First-principles data

According to optB86b-vdW, Ho2O2Se [P-3m1] has a ρ of 8.66 g cm⁻³ and a signed distance to the hull of all other phases (positive above) of -94 meV per atom.
According to DFT (r2SCAN), TiRh18Zn10B8 [P4/mbm] has a bulk elastic modulus of 218 GPa.
At the DFT (r2SCAN) level, LuAgSb2 [P4/nmm] shows a ρ of 9.16 g cm⁻³, a signed distance to the hull of all other phases (positive above) of 36 meV per atom, a cohesive energy per atom of 3.64 eV per atom and a Fermi-level density of states of 0.26 per eV per atom.
At the DFT (r2SCAN) level, the Ar interstitial in WRh5 [Cmmm] shows a ΔV on adding one Ar atom of 29.4 Å^3 and a change in total cell magnetisation on addition of one argon atom of 0.00 μB.
At the DFT (r2SCAN) level, Y3AsN2 [P63/mmc] (non-spin-polarized) shows an E_form of -1.7 eV per atom.
According to DFT (r2SCAN), LiAgTiF6 [P-31c] has a ρ of 3.88 g cm⁻³, a signed distance to the hull of all other phases (positive above) of 9 meV per atom and a cohesive energy per atom of 4.65 eV per atom.
According to hybrid DFT (HSE06), cobalt gallate [Fd-3m] has a calculated minimum direct energy gap of 3.74 eV.
According to DFT (r2SCAN), Ba2SrV2O8 [R3m] has a bulk elastic modulus of 82 GPa.